Calculated properties

| compound | system | theory | remark | result |
|---|---|---|---|---|
| Br/Ru(10-10) with 13.1 Br atoms nm⁻² adsorbed on the originally clean surface | reaction 1/2 Br2(g) → Br(surface), 0.92 nm² cell | RPBE//r²SCAN+rVV10 | r2SCAN+rVV10 missed its lab check; a rebuilt layer, which a real surface needn't reach; its electronic state is in doubt; r2SCAN+rVV10's magnetism here may be an artefact | mean energy of reaction for building up this coverage from zero -0.97 eV; average ΔE of reaction over the coverage range from 8.7 per nm² to the present coverage 0.13 eV |
| pristine W(110) slab | gain peak (mostly the C-O stretch of O bonded to C and two W) in the infrared difference spectrum (after less before, reacting groups only, field normal to the surface, 20 cm-1 line width) of the step Mo(CO)6 → Mo(CO)5* + CO*, 1.1 nm² cell | r²SCAN+rVV10 | such values missed their lab check in r2SCAN+rVV10; the product may have lower forms | harmonic frequency ω 1389 1/cm |